Calculated properties

[DFT-r2SCAN] Co3Ga2 in P4/mmm: rms group velocity of electrons at the Fermi energy = 4.18 10⁵ m/s, plasma frequency along the a axis = 4.91 eV, b-axis plasma energy ħω_p = 4.91 eV, ħω_p,c = 2.65 eV
[DFT-r2SCAN] orthorhombic Ta2Rh5Ga in No. 55: rms group velocity of electrons at the Fermi energy = 3.58 10⁵ m/s, plasma frequency along the a axis = 1.44 eV, b-axis plasma energy ħω_p = 1.54 eV, ħω_p,c = 2.05 eV